PET-OMAD-S+D3(BJ) (machine-learned potential) gives ordered Hg0.4Zn0.6S0.2Te0.8 (R3m) a Hill-averaged shear modulus GH of 15.06 GPa, an E_VRH of 41.21 GPa, a second-order elastic constant C11 of 74.02 GPa, a second-order elastic constant C12 of 36.64 GPa, a second-order elastic constant C13 of 38.31 GPa and a second-order elastic constant C33 of 99.57 GPa.

SevenNet-l3i5 (machine-learned potential) gives Ba3MoO6 (C2/m) a Hill-averaged shear modulus GH of 22.91 GPa, an E_VRH of 63.15 GPa, an isotropic Poisson ratio (VRH) of 0.379, a longitudinal sound velocity vl (polycrystalline) of 4.546 km s⁻¹, a speed of sound (shear waves, polycrystal) of 2.010 km s⁻¹ and a Debye temperature from elastic constants of 259.2 K.

HSE06 predicts that Cs3La2ScS6 (Cm) has a Hill-averaged shear modulus GH of 20.52 GPa, an E_VRH of 52.56 GPa, a highest phonon frequency at q = 0 for the cell used in the calculation of 261.8 cm^-1, a formation energy referenced to the R3m phases of CsScS2 and CsLaS2 of 22.27 meV/atom, an isotropic Poisson ratio (VRH) of 0.281 and a longitudinal sound velocity vl (polycrystalline) of 4.027 km s⁻¹.

SevenNet-0 (machine-learned potential) gives Ti2NbCu (Fm-3m) a Hill-averaged shear modulus GH of 9.87 GPa, an E_VRH of 28.89 GPa, a second-order elastic constant C11 of 142.7 GPa, a second-order elastic constant C12 of 128.1 GPa, a second-order elastic constant C44 of 12.10 GPa and an isotropic Poisson ratio (VRH) of 0.464.

PET-OMAD-S (machine-learned potential) gives Rb2SnCd2Te4 (C2/m) a Hill-averaged shear modulus GH of 11.25 GPa, an E_VRH of 28.43 GPa, an isotropic Poisson ratio (VRH) of 0.263, a longitudinal sound velocity vl (polycrystalline) of 2.551 km s⁻¹, a speed of sound (shear waves, polycrystal) of 1.446 km s⁻¹ and a Debye temperature from elastic constants of 146.2 K.

PET-OMat-S (machine-learned potential) predicts that KLuIn2Br6 (R3) has a Hill-averaged shear modulus GH of 3.22 GPa, an E_VRH of 8.84 GPa, a second-order elastic constant C11 of 18.31 GPa, a second-order elastic constant C12 of 13.60 GPa, a second-order elastic constant C13 of 8.82 GPa and a second-order elastic constant C33 of 11.95 GPa.

LDA gives ordered Mg0.25Hg0.75S (P-43m) a Hill-averaged shear modulus GH of 16.09 GPa, an E_VRH of 44.60 GPa, a second-order elastic constant C11 of 76.95 GPa, a second-order elastic constant C12 of 59.54 GPa and a second-order elastic constant C44 of 24.25 GPa.

PET-OMAD-S (machine-learned potential) predicts that SnCSi6 (Cm) has a Hill-averaged shear modulus GH of 47.87 GPa, an E_VRH of 122.0 GPa, a highest phonon frequency at q = 0 for the cell used in the calculation of 700.0 cm^-1, an isotropic Poisson ratio (VRH) of 0.274, a HV (empirical estimate) of 7.228 GPa and a longitudinal sound velocity vl (polycrystalline) of 6.772 km s⁻¹.

PET-MAD-S 1.6 (machine-learned potential) gives YAu3Ge (P4mm) a Hill-averaged shear modulus GH of 27.53 GPa, an E_VRH of 76.13 GPa, a second-order elastic constant C11 of 137.8 GPa, a second-order elastic constant C12 of 73.61 GPa, a second-order elastic constant C13 of 103.0 GPa and a second-order elastic constant C33 of 164.2 GPa.

PET-OMAD-S (machine-learned potential) gives Na8Se3O (Pm-3m) a Hill-averaged shear modulus GH of 13.43 GPa, an E_VRH of 34.53 GPa, a highest phonon frequency at q = 0 for the cell used in the calculation of 249.3 cm^-1, an isotropic Poisson ratio (VRH) of 0.285, a longitudinal sound velocity vl (polycrystalline) of 4.106 km s⁻¹ and a speed of sound (shear waves, polycrystal) of 2.250 km s⁻¹.

PET-OMat-S (machine-learned potential) gives Mg2Cd2S3Te (Cmmm) a Hill-averaged shear modulus GH of 33.49 GPa, an E_VRH of 86.05 GPa, an isotropic Poisson ratio (VRH) of 0.284, a longitudinal sound velocity vl (polycrystalline) of 4.836 km s⁻¹, a speed of sound (shear waves, polycrystal) of 2.654 km s⁻¹ and a Debye temperature from elastic constants of 315.8 K.

PET-OMAD-S (machine-learned potential) predicts that Ag4SnSb (C2/m) has a Hill-averaged shear modulus GH of 20.91 GPa, an E_VRH of 57.58 GPa, an isotropic Poisson ratio (VRH) of 0.377, a longitudinal sound velocity vl (polycrystalline) of 3.352 km s⁻¹, a speed of sound (shear waves, polycrystal) of 1.490 km s⁻¹ and a Debye temperature from elastic constants of 185.2 K.